DFT results

1. tetragonal Y4Pt3Pd (P4/mmm): r2SCAN+SOC density of states within about 0.2 eV of the Fermi level 0.525 states/eV per atom
2. tetragonal VMnGa (I4mm), +1.5% uniaxial strain parallel to [001]: GGA-PBEsol density of states within about 0.2 eV of the Fermi level 1.049 states/eV per atom, mean Fermi velocity 2.080 10⁵ m/s, energy relative to the unstrained cell 1.628 meV/atom, uniaxial stress, positive in tension 2.812 GPa